Computed values

* β-Si3N4(10-10) with 4.5 NH2 and 4.5 NH per nm², Ga atom (bonded to 3 C, and to N of the surface) of intact adsorbed GaMe3, coverage 0.76 per nm²: r2SCAN on r2SCAN+rVV10 geometries Q_Bader of Ga (ground state) 1.32 e, final-state partial charge on Ga from Bader analysis, including the charge of the core hole 1.59 e, extra electrons in the adsorbate's Bader volumes with the core hole relative to the ground state (overestimate of charge transfer) 0.17
* amorphous In-Ga-Zn oxide (In:Ga:Zn = 3:1:1), Ga atom (bonded to 5 O; 3.40 Å from the defect) at interstitial H (charge +1; as a hydroxyl; nearest metals Zn at 2.2 Å, In at 2.4 Å, In at 2.6 Å, Ga at 2.6 Å and In at 2.9 Å): r2SCAN meta-GGA (remark: such values missed their lab check; a learned potential made the glass; the sign means little, as η is near 1) ⁷¹Ga C_Q -9.2 MHz, ηQ 0.90
* MgAl2O4 spinel (Fd-3m), Ta on Al's site: r2SCAN with HSE06 band edges (remark: such peaks were too low in GaN) vertical emission energy for radiative hole capture by the +1 state 2.90 eV
* h-BN, interstitial H atom next to Mg substituting for B, at the measured lattice, charge -1, spin 1/2, about Cs symmetry, nucleus: B with 3 N at 1.48 to 1.51 Å, with the most spin: r2SCAN on HSE06 geometries (remark: this charge is never the stable one) e²qQ/h for ¹¹B 0.91 MHz, ∫(ρ↑ − ρ↓) dV over the atom's Voronoi cell 0.408 electrons
* amorphous multicomponent oxide with In, Ga and Zn cations in a mole ratio of 10:1:1, O atom (neighbours Ga at 1.88 Å (which has 4 O), Zn at 1.97 Å (4 O), In at 2.22 Å (5 O), In at 2.33 Å (5 O); 2.85 Å from the defect) at interstitial H (charge -1; as H on metal; nearest metals In at 1.8 Å, Zn at 2.7 Å, In at 2.9 Å, In at 3.3 Å and Ga at 3.3 Å): HSE06 on r2SCAN geometries (remark: such values missed their lab check; a learned potential made the glass; the structure isn't a minimum in HSE06; usually not the lowest form at this charge) ¹⁷O quadrupolar coupling constant C_Q -2.74 MHz, ηQ 0.32
* wurtzite AlN (P6₃mc), Al monovacancy next to Ge substituting for Al, charge -1, spin 1/2, about Cs symmetry, nucleus: Al with 4 N at 1.87 to 1.91 Å, 1.87 Å from the atom with the most spin: PBEsol on HSE06 geometries quadrupole coupling constant CQ(²⁷Al) 5.07 MHz, ∫(ρ↑ − ρ↓) dV over the atom's Voronoi cell 0.003 electrons
* Pd₂Si (P-62m), Fe₂P-type, uniaxial tension along [0001], other stress components relaxed: r2SCAN meta-GGA (remark: past the first instability in r2SCAN) minimum Pd–Si distance at maximum stress among atoms that are neighbors in the unstrained crystal 2.23 Å, maximum Pd–Si bond length at peak stress (bonds as defined in the unstrained crystal) 3.09 Å, minimum Pd–Pd distance at maximum stress among atoms that are neighbors in the unstrained crystal 3.23 Å, largest separation of initially neighboring palladium atoms at the highest stress reached 3.24 Å
* TaF₅ adsorbate on Si-terminated TaSi₂(10-12) bearing 7.9 Cl atoms nm⁻², 1.53 nm² of surface per periodic cell: rev-vdW-DF2 (remark: this method missed its lab check on clean surfaces; the surface itself rearranges; the layer rearranges into a lower form than its reference; may include a further rebuilding of the surface) adsorption energy E_ads (negative = bound) -0.44 eV
* amorphous multicomponent oxide with In, Ga and Zn cations in a mole ratio of 1:3:2, O atom (bonded to 2 In, 1 Ga and 1 Zn; 3.12 Å from the defect) at interstitial H (charge -1; as H on metal; nearest metals Zn at 1.8 Å, In at 2.0 Å, Zn at 2.0 Å, Ga at 3.1 Å and Zn at 3.6 Å): HSE06 on r2SCAN geometries (remark: such values missed their lab check; a learned potential made the glass; usually not the lowest form at this charge; includes a lasting rearrangement of the glass) ¹⁷O quadrupolar coupling constant C_Q 2.61 MHz
* low-density amorphous structure of InGaZnO₄ at 4.75 grams per cubic centimetre, O atom (neighbours Zn at 1.98 Å (which has 4 O), In at 2.10 Å (4 O), Zn at 2.11 Å (4 O), In at 2.17 Å (5 O); 2.49 Å from the defect) at an O vacancy (charge +2; the missing O was bonded to 1 In, 1 Ga and 1 Zn; nearest metals Ga at 2.1 Å, In at 2.5 Å, Zn at 2.5 Å, In at 3.3 Å and Ga at 3.4 Å), broadened by 1 eV, energy scale aligned to the experimental peak of ZnO: LAK with a full core hole on r2SCAN geometries (remark: not checked against measurements; a learned potential made the glass) maximum cross-section σ_max of the 1st of 3 O K-edge absorption peaks 1.07 Mb, X-ray absorption cross-section σ at the 2nd of 3 O K-edge peaks 0.65 Mb, O K-edge XANES peak cross-section (peak 3 of 3) 0.45 Mb
* sapphire (Al₂O₃), Y substituting for Al next to La substituting for Al, charge -1, spin 1/2, about C1 symmetry, nucleus: Al with 6 O at 1.80 to 1.99 Å, 4.72 Å from the atom with the most spin: PBEsol on HSE06 geometries (remark: the isotropic part lacks core polarization) ²⁷Al Fermi contact coupling A_iso 67.0 MHz, axial part b of the aluminum-27 hyperfine interaction (A∥ = A_iso + 2b) 1.20 MHz
* Si₀.₅Ge₀.₅ biaxially strained to match the underlying Si(001) substrate, Ge atom (bonded to 2 Si at 2.40 Å and 2 Ge at 2.43 to 2.44 Å; 3.9 Å from the defect's centre; 4.9 Å into the Si0.5Ge0.5 from the interface) at a Si vacancy (charge 0; 2.1 Å into the Si0.5Ge0.5 from the interface) in a stack: PBEsol ΔSCF on HSE06 geometries (remark: atoms' shifts narrowly missed their lab check; one small model of the interface) Ge 2p core-level shift (CLS) from the mean binding energy inside the Si₀.₅Ge₀.₅ in the absence of the defect -0.09 eV, initial-state term of the Ge 2p XPS chemical shift, measured from the mean peak position within the Si₀.₅Ge₀.₅ layer of the defect-free model -0.04 eV, final-state contribution to the Ge 2p binding-energy shift relative to the mean line inside defect-free Si₀.₅Ge₀.₅ -0.05 eV
* α-cristobalite SiO2(101) with 4.9 single silanols per nm², band of the bend of CH bonded to two C and Ru (mixed with the C-C stretch of CH bonded to two C and Ru; wag of CH2 bonded to two C; the highest in wavenumber of 8 such; 2 modes per cell) at the reacting site after the step Ru(chd)(CO)3 → Ru(chd)(CO)2* + CO (chd = 1,3-cyclohexadiene), 1.6 nm² cell: rev-vdW-DF2 (remark: such values missed their lab check in r2SCAN+rVV10; the product may have lower forms) intensity-weighted mean harmonic frequency 1381 cm⁻¹
* the gas-phase reaction [LiMe]2 → 2 LiMe: a collision-limit estimate on CCSD(T)//PBE0-D3(BJ) (remark: not checked against measurements) log10 of an upper bound on the high-pressure rate constant in s⁻¹ at 200 °C -4.7, log10 of an upper bound on the high-pressure rate constant in s⁻¹ at 300 °C -1.1, log10 of an upper bound on the high-pressure rate constant in s⁻¹ at 400 °C 1.4
* amorphous oxide of In and Zn in the atomic ratio 1:3, Zn atom (bonded to 5 O; 3.04 Å from the defect) at an O vacancy holding two H (charge +2; as one H on metal and a hydroxyl; the missing O was bonded to 1 In and 3 Zn; nearest metals In at 1.9 Å, Zn at 2.2 Å, Zn at 2.2 Å, Zn at 2.3 Å and In at 3.3 Å): r2SCAN meta-GGA (remark: not checked against measurements; a learned potential made the glass; without the cell's charged background, about 0.2 eV higher per unit of positive charge; with the core hole its sign may differ) initial-state chemical shift of the Zn 1s binding energy from its mean in the defect-free film -0.10 eV, initial-state Zn 1s core-level binding energy shift relative to the same atom in the defect-free structure 0.05 eV
* H-terminated Si(100)-(2×1) with one H per dimer atom, reaction Si-H* + SiH3Me → Si-SiH2Me* + H2 (ligand exchange on a hydrogen-ended surface), calculated in a cell of 1.18 square nanometers: r2SCAN+rVV10 (remark: its k-points omit Γ, so the gap may be too wide) E_LUMO of the reacted slab vs. vacuum (any gas-phase product removed) -3.40 eV
* amorphous In-Ga-Zn oxide (In:Ga:Zn = 2:1:3), In atom (bonded to 5 O; 2.51 Å from the defect) (the higher in coupling of 2 such) at interstitial H (charge -1; as H on metal; nearest metals In at 1.9 Å, In at 2.5 Å, In at 2.5 Å, Zn at 2.5 Å and Ga at 2.7 Å): r2SCAN meta-GGA (remark: such values missed their lab check, which had only other elements; a learned potential made the glass; usually not the lowest form at this charge) ¹¹⁵In NMR quadrupolar coupling parameter C_Q 175 MHz, ηQ 0.63
* a-HfO₂ (6.7 F/nm²), O atom (bonded to H and C, and to Hf of the surface; donating an H bond to O) of intact adsorbed hexafluoroacetylacetone (enol), adsorbed at an areal density of 0.84/nm²: r2SCAN ΔSCF on r2SCAN+rVV10 geometries (remark: not checked against measurements; one small patch, and a learned potential made the glass; the surface is metastable, as it has a lower form; a bond of the surface opens) O 1s core-level shift (CLS) vs. O bonded to H and C in gas-phase Hhfac -0.79 eV, initial-state part of the O 1s shift (relative to O bonded to H and C in gaseous Hhfac) 0.41 eV, final-state (screening) part of the O 1s shift (relative to O bonded to H and C in gaseous Hhfac) -1.20 eV
* HfO₄Zr (Pc), Rh substituting for Hf, net spin moment: 1 μB for charge -4, 0 μB for charge -5, metastable defect configuration for charge -4: r2SCAN meta-GGA (remark: it has rearranged away from the named sites; one charge is never the lowest (negative U); such values missed their lab check) Franck–Condon relaxation energy in charge state -4 after a vertical transition from charge state -5 1.08 eV, Huang–Rhys factor S for relaxation in charge state -4 from the geometry of charge state -5 36, effective phonon frequency ħΩ for charge state -4 in the -4/-5 configuration coordinate diagram 25 meV, Franck–Condon relaxation energy in charge state -5 after a vertical transition from charge state -4 1.18 eV, Huang–Rhys factor S for relaxation in charge state -5 from the geometry of charge state -4 36, effective phonon frequency ħΩ for charge state -5 in the -4/-5 configuration coordinate diagram 27 meV
* an O vacancy with added S near the interface of amorphous HfO2 on amorphous In2O3, 0.0 Å into the amorphous HfO2 from interface 1: TASK (remark: one site in one model; a metastable level in HSE06; the glass itself may hold the carrier; includes a wider rearrangement of the stack; its depth differs with its charge; the same calculation in HSE06 missed its lab check) ε(+3/+2) − E_VBM, a-In₂O₃ 0.08 eV
* reaction Cu(P(CH3)3)(Cp)* → Cu(P(CH3)3)* + (Cp)* on Al-terminated θ-CuAl2(001) precovered with 2.7 CH3CH(CH2)CH3 per nm², 1.83 nm² of surface per periodic cell: harmonic transition-state theory on rev-vdW-DF2 (remark: this method missed its lab check on clean surfaces' barriers; the surface itself rearranges; a bond is so stretched that an adsorbate may be little more than its pieces; the layer rearranges into a higher form than its reference, and a lower one may exist; the saddle has no imaginary mode on a rigid slab; the search may have missed a lower arrangement of the layer; may be too fast, as any rise to the separated fragments isn't counted) log10(k1/s⁻¹), forward step, T = 200 °C 10.6, log10(k1/s⁻¹), forward step, T = 300 °C 11.0, log10(k1/s⁻¹), forward step, T = 400 °C 11.2
* gaseous NbCl2, name: niobium dichloride: G0W0@ωB97X-D3(BJ)//ωB97X-D3(BJ) (remark: not checked against measurements) binding energy of occupied level 7, counted from the highest, with levels of like energy grouped 24.4 eV, binding energy of occupied level 8, counted from the highest, with levels of like energy grouped 24.9 eV
* H-terminated 4H-SiC(0001) (one H per surface Si atom), etch step (*C)SiF3 + HF(g) + H2O(g) → *CH + H2O(g) + SiF4(g) (HF breaking the last Si-C back bond, with H2O as the proton's relay; once the site has reacted with 2 HF), computational cell spanning 0.98 nm² in the surface plane: r2SCAN+rVV10 (remark: on the hexagonally stacked one of this polytype's two terraces) ZPE contribution to E_coads of both molecules before reaction 0.15 eV
* H interstitial near SiO₂ on both polar faces of Al₀.₂₅Ga₀.₇₅N, 1.5 Å into amorphous SiO₂ from interface 1 (metal-polar Al₀.₂₅Ga₀.₇₅N(0001)/SiO₂), bonded to 1 O at charge +1 and to 1 Ga at charge -1: r2SCAN meta-GGA (remark: one site in one model; shallow levels aren't counted) lowest-energy charge state with the Fermi level at the Al₀.₂₅Ga₀.₇₅N valence band edge 1 e, thermodynamically stable charge state at EF = E_CBM in Al₀.₂₅Ga₀.₇₅N -1 e
* rutile TiO2 (P42/mnm), Ce on Ti's site: r2SCAN meta-GGA (remark: this charge state isn't settled) QTAIM charge of the Ce atom with the defect in the +2 charge state 2.40 e
* reaction NiCp(NO)* → Ni(Cp)* + NO* on Si-terminated NiSi2(111) precovered with 5.2 I per nm², 1.15 nm² of surface per periodic cell: optB88-vdW//rev-vdW-DF2 (remark: the same calculation in rev-vdW-DF2 missed its lab check on clean surfaces' barriers; it binds differently on the clean surface) change in transition-state energy from the clean surface, with both energies relative to the gas 0.82 eV
* an SnS-type monolayer of PbTe, relaxed from a polar start: DFT (PBEsol) (remark: not checked against measurements; it has no polar well) VBM relative to the vacuum level above -4.494 eV, E_CBM − E_vac (top side) -3.345 eV
* O₂Ru (P4₂/mnm), P diffusing interstitially, fastest direction, in the (001) plane, at 1 bar P2, assuming a dilute solution and no compound formation: RPBE + harmonic transition-state theory on rescaled r2SCAN geometries and vibrations (remark: not checked against measurements; run without spin, though r2SCAN would give the crystal moments; one saddle of the network is mostly a move of host atoms, with an assumed prefactor; a lower path may have been missed) log10 permeability in atoms/(m·s) at 400 °C 6.9, log10 permeability in atoms/(m·s) at 800 °C 10.6
* diffusion of the pair of substitutional Zr and a vacancy on Al sites along the Σ3 (111)[1-10] symmetric tilt grain boundary in CsCl-type IrAl: r2SCAN meta-GGA (remark: not checked against measurements) ΔEm ([1-10]) 2.04 eV, ΔEm ([11-2]) 2.04 eV, lowest-direction migration energy relative to bulk -1.30 eV, migration barrier in the easiest direction minus the bulk's, plus the segregation energy -1.91 eV
* uncovered (0001) face of ruthenium, band of the rock of CH3 bonded to three Ru (the higher in wavenumber of 2 such; one mode per cell) at the reacting site after the step GaMe3 → GaMe2* + Me*, cell covering 1.0 square nanometres: rev-vdW-DF2 (remark: not checked against measurements; the product may have lower forms) absolute IR intensity A per cell (E-field perpendicular to the surface) 0.0 km/mol
* bilayer of BiTeBr (Br-Bi-Te from the bottom) on BiTeBr (Te-Bi-Br from the bottom) in AbC CaB stacking, site order: bottom to top, uppercase = anion: optB86b-vdW (remark: not checked against measurements; sensitive to the choice of valence shells) interlayer sliding energy measured from the AbC AbC registry 84.12 meV per unit cell, interlayer separation measured between the facing planes of atoms 3.708 Å
* HfO₂/SiO₂ on Si₀.₇₅Ge₀.₂₅(001) pseudomorphically strained to Si, Si atom (bonded to 4 O at 1.60 to 1.67 Å; 2.7 Å from the defect's centre; 2.4 Å into the amorphous SiO2 from the Si0.75Ge0.25/SiO2 interface at the channel's lower face) at interstitial H (charge +1; 2.8 Å into the amorphous SiO2 from the SiO2/HfO2 interface nearest the channel's lower face) in a stack: r2SCAN ΔSCF on HSE06 geometries (remark: atoms' shifts narrowly missed their lab check; one small model of the interface; the alloy is an ordered stand-in; the frozen core made Si's shifts 12% too large in test molecules; includes this model's interface dipole) Si 2p core-level shift (CLS) from the mean binding energy inside the Si₀.₇₅Ge₀.₂₅ in the absence of the defect 4.99 eV